Crystal & Symmetry & Case & Functional & Remark & Result \\
\hline
monoclinic HfO2 & P21/c & Mn on Hf's site, charge 0, spin 3/2, about C1 symmetry, nucleus: O with 1 Mn at 1.93 Å and 2 Hf at 2.14 to 2.19 Å, 1.93 Å from the atom with the most spin & PBEsol on HSE06 geometries & - & ¹⁷O hyperfine coupling (A$_{xx}$ + A$_{yy}$ + A$_{zz}$)/3 0.82 MHz; anisotropic part b of the ¹⁷O hyperfine interaction (A∥ = a$_{iso}$ + 2b) 3.72 MHz; ¹⁷O quadrupolar coupling constant C$_Q$ -4.89 MHz; local spin population from Voronoi analysis 0.041 electrons \\
free pair of neutral calcium and copper atoms & - & lowest electronic state found & scalar-relativistic r2SCAN & - & gap from the lowest to the next electron configuration found with the atoms 2 Å apart 0.76 eV \\
free pair of neutral phosphorus and iridium atoms & - & lowest electronic state found, classical scattering by the repulsive part of the potential, by centre-of-mass energy & scalar-relativistic LDA & not checked against measurements & diffusion cross section at 100 eV 3.85 Å²; diffusion cross section at 300 eV 2.48 Å²; diffusion cross section at 1000 eV 1.33 Å²; diffusion cross section at 3000 eV 0.679 Å² \\
free pair of neutral chromium and rhodium atoms & - & lowest electronic state found, relative to the separate atoms & scalar-relativistic LDA & not checked against measurements & interatomic potential energy U(r) at r = 2 Å -3.879 eV \\
monoclinic Ga$_2$O$_3$ & - & F$_{O}$ defect, on the 4i site with 3 Ga neighbours at a mean 1.91 Å & HSE06 + a hydrogenic model with r2SCAN's band mass & the host's gap may be too narrow; this method missed its lab check & charge-state transition level (0/+) referenced to the VBM 4.19 eV; donor ionization energy (0/+) 0.03 eV \\
gas-phase reaction InH2(NMe2) → InH + HNMe2 & - & - & CCSD(T)//PBE0-D3(BJ) & not checked against measurements & ΔH(298 K) of reaction 16.6 kJ mol⁻¹ \\
GaSb & F$\bar{4}$3m, No. 216 & Zr replacing Ga at the coherent twin interface with (111) twin plane, a rotation twin, charge +1 & PBEsol on r2SCAN geometries & not checked against measurements & dopant segregation energy at the site closest to the fault plane, taken from the side of the polar fault with the lower dopant energy, negative values meaning segregation is favored -0.114 eV \\
Mo((CH3)3CN)2Cl adsorbed on Mo(110) & - & - & rev-vdW-DF2 & some starts fell apart, so it may be short-lived & Mo-Cl bond length of the adsorbed species 2.62 angstrom \\